At the DFT (PBEsol) level, ordered HfTa0.5Nb0.5C2 (space group Pmm2) shows a bulk modulus B_0 of 290 GPa.
According to DFT (PBEsol), ordered GeS0.2Se0.6Te0.2 (space group R3m) (remark: doubtful: it relaxed to a cell whose proportions differ from the given one's by over 8%) has a bulk modulus B_0 of 48 GPa.
According to DFT (PBEsol), the titanium ruthenium aluminum carbide Ti4RuAlC2 (space group P-6m2) has a bulk modulus B_0 of 177 GPa.
At the DFT (PBEsol) level, the zirconium gallium silicide Zr2GaSi2 (space group C2/c) shows a bulk modulus B_0 of 139 GPa.
According to DFT (PBEsol), SnGe2STe2 (space group P3m1) has a bulk modulus B_0 of 44 GPa.
At the PET-OMAD-S+D3(BJ) (machine-learned potential) level, chalcopyrite ZnGeSb2 shows a bulk modulus B_0 of 55 GPa.
According to hybrid DFT (HSE06), the Ir-Cu-Ni-Al compound Ir2CuNiAl4 (space group C222) has a bulk modulus B_0 of 195 GPa.
According to DFT (PBEsol), Ba2CuAgCd2S5 (space group Cm) has a bulk modulus B_0 of 48 GPa.
At the DFT (PBEsol) level, YAg2Al3 (space group P6/mmm) shows a bulk modulus B_0 of 99 GPa.
According to DFT (PBEsol), the magnesium mercury phosphide Mg2HgP2 (space group P3m1) has a bulk modulus B_0 of 66 GPa.
At the DFT (PBEsol) level, Hg5S2Te3 (space group I-4m2) shows a bulk modulus B_0 of 48 GPa.
At the PET-OMAD-S (machine-learned potential) level, the Ca-Pd-Ag-Ga compound CaPdAgGa (space group R3m) shows a bulk modulus B_0 of 53 GPa.
At the PET-OMat-S (machine-learned potential) level, the cesium magnesium tin telluride Cs2MgSnTe4 (space group I-42m) shows a bulk modulus B_0 of 14 GPa.
At the Stillinger-Weber (force field) level, ordered Hg0.5Zn0.5S0.25Te0.75 (space group Pm) shows a bulk modulus B_0 of 56 GPa.
According to DFT (PBEsol), LuAu4In (space group Cmmm) has a bulk modulus B_0 of 128 GPa.
At the hybrid DFT (HSE06) level, the rubidium nickel selenide RbNiSe2 (space group I-4m2) shows a bulk modulus B_0 of 32 GPa.
At the PET-OMat-S (machine-learned potential) level, Ga5N3P2 (space group R3m) shows a bulk modulus B_0 of 107 GPa.
According to PET-OMAD-S (machine-learned potential), SrRh2SiAs (space group I4mm) has a bulk modulus B_0 of 97 GPa.
According to rVV10, PdPt2TeS5 (space group Cm) has a bulk modulus B_0 of 44 GPa.
According to DFT (PBEsol), CsKCa2P2 (space group P4mm) has a bulk modulus B_0 of 25 GPa.
At the rVV10 level, MgThI4Br2 (space group C2/m) shows a bulk modulus B_0 of 13 GPa.
At the hybrid DFT (HSE06) level, CaNi3ZnAl (space group P2/m) shows a bulk modulus B_0 of 104 GPa.
According to hybrid DFT (HSE06), the Mg-Ti-Zn-Ga compound MgTiZnGa (space group Pmmm) has a bulk modulus B_0 of 91 GPa.
At the DFT (PBEsol) level, ordered HgMo0.5W0.5O4 (space group C2) shows a bulk modulus B_0 of 72 GPa.
At the DFT (PBEsol) level, BaCa2S3 (space group P-3m1) shows a bulk modulus B_0 of 55 GPa.
At the DFT (PBEsol) level, Sr3AgPd2Zn3Ga3 (space group Cm) (remark: doubtful: it relaxed to a cell whose proportions differ from the given one's by over 8%) shows a bulk modulus B_0 of 55 GPa.
At the MACE-MPA-0 (machine-learned potential) level, Lu2NO (space group R-3m) shows a bulk modulus B_0 of 171 GPa.
According to PET-OMAD-S+D3(BJ) (machine-learned potential), HfSe2Cl2 (space group P-1) has a bulk modulus B_0 of 32 GPa.
At the DFT (PBEsol) level, Ba3GeO (space group Pm-3m) shows a bulk modulus B_0 of 42 GPa.
At the DFT (PBEsol) level, Ta3Nb2Au (space group P4/mmm) shows a bulk modulus B_0 of 204 GPa.
According to PET-OMat-S (machine-learned potential), the Sc-Pt-Cd compound ScPtCd (space group I4mm) has a bulk modulus B_0 of 98 GPa.
According to hybrid DFT (HSE06), Ba2AgO2F (space group R-3m) has a bulk modulus B_0 of 48 GPa.